Computed values

Crystal  Symmetry  Case  Functional  Volume per atom [Å^3/atom]
C₂HfN₂Ta₃  P3m1  -0.8% uniaxial strain parallel to [0001]  PBE  11.7